According to r2SCAN+rVV10, a (110)-oriented ordered Cd0.5Zn0.5GeP2 surface (I-4, #82) has a surface energy per unit area of 0.93 J/m2.
At the r²SCAN level, a (102)-oriented NbCoB2 surface (Pnma, #62) shows a surface energy per unit area of 3.26 J/m2.